Simulation summary

DFT (r2SCAN) run on Ti6RhTe2 [P-62m, #189] finished: occupation n_5p per Te atom = 4.3, band center ε_5p − EF of occupied Te states = -5.31 eV